Mg5Pt6Pb in P4/nmm by r²SCAN → net magnetic moment μ 0.00 μ_B/atom
lanthanum oxide chloride in R-3m by r²SCAN → net magnetic moment μ 0.00 μ_B/atom
Al<sub>3</sub>SbTe<sub>6</sub> in P-31c by r²SCAN → net magnetic moment μ 0.00 μ_B/atom
AlFeO<sub>3</sub> in R-3 by HSE06 → net magnetic moment μ 0.00 μ_B/atom [observed: AlFeO3 (orthorhombic, Pna21): saturation moment per atom 0.08 μB (powder, approximate, spontaneous magnetization per Fe)]